First-principles data

## Gd in place of Hf paired with a vacancy of O at the 180° domain wall on (010) in polar orthorhombic (Pca21) HfO2, with the tetragonal pattern reversed and the polar layers in register, which is locally Pbca, charge +1, defect at (0, 0, 0) and (0.25, -0.25, 0.25) of the non-polar parent's cell, 3-fold O site, one defect per 53 Å² of wall
PBEsol on r²SCAN+rVV10 geometries results
remark: not checked against measurements; uncorrected for its images' field, which can attract the wall
domain-wall binding energy of the defect (positive = bound): 0.041 eV
magnitude of ΔE between the domains on either side of the wall: 0.000 eV

## HfO2 in the orthorhombic Pbcn structure, on a (111) polar-phase template at +3% epitaxial strain, each phase in its own minimum-energy orientation
DFT-PBEsol results
remark: not checked against measurements
energy referenced to the polar Pca21 film: 25.9 meV per formula unit

## Si–N bond-breaking reaction of Si(NH2)3-NH2 (a cluster representing silicon nitride) with HF and acetic acid in water, associative alternative to the most favorable pathway found, 1 M etchant as a preformed complex, 3 added explicit waters
ωB97M-V/C-PCM//B3LYP-D4 results
remark: this method missed its lab check; ωB97M-V's Si-N barriers are far below those from measured etch rates
activation free energy at 25 °C (largest rise from the reactants or any earlier minimum): 42.0 kJ mol⁻¹

## bare Ru(0001), reaction C5H7O2* + H2 → Hacac + H* at a full inhibitor layer of acetylacetone (enol) (bound by Hacac → C5H7O2* + ½ H2; 2.5 per nm²), 1.57 nm² cell, gas at 10 Pa
transition-state theory on rev-vdW-DF2//r²SCAN+rVV10 results
remark: r2SCAN+rVV10 missed its lab check on layers' densities and losses; the adsorbed molecule has a nearly broken bond; the loss may only thin the layer; with estimated vibrations
log10 of the net turnover frequency in s⁻¹ at 150 °C, neglecting competing reactions: -7.5
log10 of the net turnover frequency in s⁻¹ at 250 °C, neglecting competing reactions: -4.1
log10 of the net turnover frequency in s⁻¹ at 350 °C, neglecting competing reactions: -1.8
log10 of the net turnover frequency in s⁻¹ at 450 °C, neglecting competing reactions: -0.2

## Σ5 [001] asymmetric tilt CSL boundary joining the (430) and (100) planes in fcc aluminum
RPBE results
remark: not checked against measurements
work of separation: 1.33 J m-2

## amorphous indium zinc oxide with an atomic In:Zn ratio of 1:2, Zn atom (bonded to 4 O at 1.94 to 2.05 Å), melt-quench model no. 1, without defects
r²SCAN with semicore states results
remark: such values missed their lab check; a learned potential made the glass
⁶⁷Zn quadrupolar coupling constant C_Q: 20.5 MHz

## wurtzite AlN(0001) film sandwiched between two Pt(111) electrodes under short-circuit boundary conditions, 12 cation layers, fcc platinum pseudomorphic to the film, single ferroelectric domain, abrupt junctions
r²SCAN+rVV10 results
remark: not checked against measurements
minor principal strain imposed on the electrode to fit the film (positive in tension): -3.5 %
max. principal electrode strain for lattice matching to the film (tensile > 0): -3.5 %

## protonolysis reaction Rh(CH2CHCH2)3(g) + HCl(g) → Rh(CH2CHCH2)2Cl(g) + CH3CHCH2(g)
ωB97X-D3(BJ) results
molar activation entropy from infinitely separated reactants along the singlet reaction path at 1 bar and 298 K: -149.2 J/(mol K)
ZPE contribution to ΔH‡ relative to the separated reactants on the singlet surface: 2.5 kJ mol⁻¹

## bare W(110), tetrakis(dimethylamido)zirconium adsorbed on a full inhibitor layer of acetic acid (bound by AcOH → C2H3O2* + ½ H2; 7.4 per nm²), 1.48 nm² cell
optB88-vdW//r²SCAN+rVV10 results
remark: not checked against measurements
energy of molecular adsorption, with negative values meaning bound: -0.78 eV

## the reaction CH3C* → CH3* + C* on Al-terminated Al3Ti(110)
harmonic transition-state theory on optB88-vdW//rev-vdW-DF2 results
remark: the same calculation in rev-vdW-DF2 missed its lab check on barriers; a lower minimum than the products' lies just after the saddle
log10(k_rev/s⁻¹) at 300 °C, per site at unit coverages: 2.3

## amorphous SiO2 surface with an OH density of 4.1 nm⁻², reaction O-H* + (O)2HfCl2* → (O)3HfCl* + HCl (later ligand exchange; following O-H* + HfCl4 → O-HfCl3* + HCl and then O-H* + O-HfCl3* → (O)2HfCl2* + HCl; the grafted Hf is bonded to two O and one OH of the surface), in-plane supercell area 1.45 nm²
rev-vdW-DF2//r²SCAN+rVV10 results
remark: not checked against measurements; one patch of a glass that a learned potential made
energy of reaction to the separated products: 1.17 eV
ΔE(ads. products), pre-desorption reaction energy: 0.59 eV
E_des of the gaseous product: 0.58 eV

## amorphous Si3N4 with 4.3 NH2 and 4.3 NH per nm², HCOOH adsorbed, 1.16 nm² cell
r²SCAN+rVV10 results
remark: not checked against measurements; one patch of a glass that a learned potential made; the slab has a lower form
energy of molecular adsorption, with negative values meaning bound: -1.02 eV